With r2SCAN, we obtain for a chlorine atom occupying a boron lattice site in YRh$_3$B$_2$ (P6/mmm) (substitution level 1/12) (remark: doubtful: the result may have an error that comes from the set-up or the analysis) a ⟨d$_{NN}$⟩ (dopant site, 6-fold coordination) of 2.610 Å.
With r2SCAN, we obtain for a copper atom occupying a cadmium lattice site in Pb$_2$CdSnSe$_4$ (P2/m) (substitution level 1/4) (remark: doubtful: a label or description may not fit the structure that was computed) a ⟨d$_{NN}$⟩ (dopant site, 6-fold coordination) of 2.829 Å.
Calculations on a strontium atom occupying a molybdenum lattice site in majindeite (Mg$_2$Mo$_3$O$_8$) (substitution level 1/6) with r2SCAN yield a ⟨d$_{NN}$⟩ (dopant site, 6-fold coordination) of 2.311 Å.
Calculations on Zr substituting for Ti in SnB2TiO6 (R-3) (1 in 4) with HSE06 yield a ⟨d$_{NN}$⟩ (dopant site, 6-fold coordination) of 2.084 Å.
With r2SCAN, we obtain for Se substituting for Te in Ca2TeCl2 (P-3m1) (1 in 6) a ⟨d$_{NN}$⟩ (dopant site, 6-fold coordination) of 3.043 Å.
Calculations on Ga substituting for Sn (site 3 of 3) in SrSn5Te6 (C2/m) (1 in 15) with r2SCAN yield a ⟨d$_{NN}$⟩ (dopant site, 6-fold coordination) of 3.213 Å.
Calculations on a lead atom occupying a hafnium lattice site (site 1 of 3) in Hf$_5$Zr$_2$N$_7$ (I4/mmm) (doped with 20% lead) with r2SCAN yield a ⟨d$_{NN}$⟩ (dopant site, 6-fold coordination) of 2.705 Å and a change in average atomic volume of 14.46 %.
With r2SCAN, we obtain for a magnesium atom occupying a silicon lattice site in cubic CaSiO$_3$ perovskite (substitution level 1/8) (remark: doubtful: the cell's symmetry or starting geometry may have kept it from a lower structure) a ⟨d$_{NN}$⟩ (dopant site, 6-fold coordination) of 1.951 Å.
With r2SCAN, we obtain for a cobalt atom occupying a titanium lattice site in cubic SrTiO$_3$ (Pm-3m) (substitution level 1/8) (remark: doubtful: the cell's symmetry or starting geometry may have kept it from a lower structure) a ⟨d$_{NN}$⟩ (dopant site, 6-fold coordination) of 1.950 Å.
With r²SCAN+D3(BJ), we obtain for a lanthanum atom occupying a tantalum lattice site (site 2 of 2) in 1T'-TaTe$_2$ (doped with 11.1% lanthanum) a ⟨d$_{NN}$⟩ (dopant site, 6-fold coordination) of 3.040 Å.
With r2SCAN, we obtain for Ni substituting for Ti (6-fold site) in Ti4AlN3 (P63/mmc) (4.17% Ni) (remark: doubtful: the result may have an error that comes from the set-up or the analysis) a ⟨d$_{NN}$⟩ (dopant site, 6-fold coordination) of 2.233 Å.
With HSE06, we obtain for an antimony atom occupying a magnesium lattice site in RbKMgCl$_4$ (I4mm) (substitution level 1/5) a ⟨d$_{NN}$⟩ (dopant site, 6-fold coordination) of 2.867 Å and a change in average atomic volume of 5.724 %.
With PBEsol, we obtain for an antimony atom occupying a lead lattice site in LiGaPb$_2$O$_6$ (P-31m) (substitution level 1/6) a ⟨d$_{NN}$⟩ (dopant site, 6-fold coordination) of 2.000 Å and a change in average atomic volume of 4.033 %.
With r2SCAN, we obtain for Ba substituting for Sr in SrPdBi2O6 (R3) (1 in 4) a ⟨d$_{NN}$⟩ (dopant site, 6-fold coordination) of 2.739 Å.
Calculations on a silicon atom occupying a tin lattice site (site 2 of 2) in SnF$_3$ (Fm-3m) (substitution level 1/8) with PBEsol (remark: doubtful: the cell's symmetry or starting geometry may have kept it from a lower structure) yield a ⟨d$_{NN}$⟩ (dopant site, 6-fold coordination) of 2.229 Å and a change in average atomic volume of -8.196 %.
With r2SCAN, we obtain for a palladium atom occupying a platinum lattice site in SrPt$_2$Cd$_4$ (P4$_2$/mnm) (substitution level 1/8) a ⟨d$_{NN}$⟩ (dopant site, 6-fold coordination) of 2.764 Å and a change in average atomic volume of -0.032 %.